Calculations on SiH2I2* → SiH2I* + I* on Cl-precovered, Si-terminated Mo3Si(110) (8.9 Cl/nm²) (slab cell with a surface area of 1.35 nm²) with rev-vdW-DF2 (remark: this method missed its lab check on clean surfaces' barriers; the layer rearranges into a higher form than its reference, and a lower one may exist) yield an ETS − E(separately adsorbed products) of 1.49 eV and a transition-state level on the energy profile, with the gas-phase reactant as zero of 2.52 eV.
Calculations on SiH3Cl* → SiH2Cl* + H* on Si-terminated IrSi(011) (b < a < c) with 8.9 Cl nm⁻² preadsorbed (slab cell with a surface area of 1.57 nm²) with RPBE//rev-vdW-DF2 (remark: the layer rearranges into a higher form than its reference, and a lower one may exist; the saddle has no imaginary mode on a rigid slab; DFT didn't follow the whole path) yield an ETS − E(separately adsorbed products) of 1.48 eV.
Calculations on the reaction Si2H6* → SiH3SiH2* + H* on Mo(321) precovered with 10.8 F per nm² (1.11 nm² cell) with r²SCAN+rVV10//rev-vdW-DF2 (remark: the same calculation in rev-vdW-DF2 missed its lab check on clean surfaces' barriers; an adsorbed state may be short-lived; the saddle is mainly another motion than the bond's breaking; the top lies below the separated reactants or products) yield an ETS − E(separately adsorbed products) of -0.02 eV.
Calculations on the reaction SiH2I2* → SiHI2* + H* on Ni-terminated δ-Ni2Si(100) (axes b < a < c) precovered with 5.7 Cl per nm² (1.05 nm² cell) with RPBE//rev-vdW-DF2 yield an ETS − E(separately adsorbed products) of 0.81 eV, a transition-state level on the energy profile, with the gas-phase reactant as zero of 0.24 eV and a ΔEa,app (covered − clean), with gas-phase reference states of 1.65 eV.
With optB88-vdW//rev-vdW-DF2, we obtain for Si3H8* → SiH3SiH2* + SiH3* on NbSi2(10-12) with Si termination and a CH3 precoverage of 7.8 per nm² (slab cell with a surface area of 1.53 nm²) (remark: the same calculation in rev-vdW-DF2 missed its lab check on clean surfaces' barriers; the surface itself rearranges; the layer rearranges into a higher form than its reference, and a lower one may exist; the saddle has no imaginary mode on a rigid slab; may include a further rebuilding of the surface; further bonds break past the saddle) an ETS − E(separately adsorbed products) of 1.50 eV.
With rev-vdW-DF2, we obtain for the dissociation of adsorbed HCHO into adsorbed HCO and H on Ru(0001) at an EtCp precoverage of 1.9 nm⁻² (slab cell with a surface area of 1.59 nm²) (remark: this method missed its lab check on clean surfaces' barriers; an adsorbed state may be short-lived) an ETS − E(separately adsorbed products) of 0.40 eV.